Computed values

compound	symmetry	system	method	result
Ba2Hf3Nb4O18	P21/c, No. 14	start: r²SCAN	GW (G0W0 from r2SCAN)	calculated energy band gap 5.39 eV
YSc3Ni4	P21/m	-	DFT (r2SCAN)	√⟨v_F²⟩ 2.99 10⁵ m/s; a-axis plasma energy ħω_p 3.45 eV; plasma frequency ωp along b 3.42 eV; ωp,c 2.20 eV
Nb3B2	P4/mbm	-	DFT (r2SCAN)	bulk modulus B0 246 GPa
LiNb2S4	P-3m1, No. 164	-	DFT (r2SCAN)	density 4.29 g/cc; decomposition energy ΔEd (compound minus competing phases) 29 meV per atom; cohesive energy Ec 5.14 eV/atom; density of states at the Fermi level 0.40 per eV per atom
Ir4Ge	Cmmm, No. 65	-	DFT (r2SCAN)	formation energy 0.16 eV/atom
BiGa17O18(AsO4)6	P1, No. 1	-	r2SCANh	calculated energy band gap 3.09 eV
(310) Pr3Ni6Si2 surface	Im-3m, No. 229	spin-restricted	DFT (r2SCAN)	surface formation energy 1.39 J m-2
Mg4CdTe5	P3m1	Tl on Mg's site	r2SCAN+rVV10, against HSE06's band edges	acceptor level position above Ev 1.59 eV